| formula | symmetry | case | theory | remark | result |
|---|---|---|---|---|---|
| TiRhGe | P63/mmc | - | PBEsol | - | theoretical E_gap 0.00 eV |
| tetragonal SrCuO₂ | - | Rh_{Sr}, 1 out of 8 | PET-OMat-S (machine-learned potential) | - | ΔE_sub 6.07 eV |
| Ca3Au8Sn3 | P-1 | neutral Sn-on-Ca antisite (next to 12 Au and 4 Sn), 28-atom cell | r2SCAN | - | mean radial displacement of the defect's first coordination shell (positive outward) 0.006 Å; displacement d_max of the most displaced host atom 0.146 Å |
| VPd₂Au₂ | I4/mmm | - | MS-B86bl | doubtful: it includes the strain energy of another functional's geometry | heat of formation -0.18 eV atom⁻¹ |